Computed values

Crystal  Space group  Theory  Lightest in-plane electron effective mass (r2SCAN) [m₀]  r2SCAN in-plane m*e,max/m*e,min
LaMg2I7  P21/m  derived from a calculation of effective masses (r²SCAN on HSE06+D3's structure, without spin-orbit coupling)  0.83  5.0